Calculated properties

We ran HSE06 hybrid DFT on threefold vacancy beside Sc in polar HfO2 at Δμ(O) = −2 eV and found that its trap depth E$_t$ for the first electron is 2.11 eV, its E$_{relax}$ for the first trapped electron is 1.13 eV, its vertical excitation energy of the first trapped electron to the conduction band edge is 3.24 eV, its effective correlation energy U is 0.486 eV and its binding energy E$_{bind}$ is 0.928 eV.